DFT results

LuO₂SY in P3m1
functional: DFT-r2SCAN
bulk modulus: 131 GPa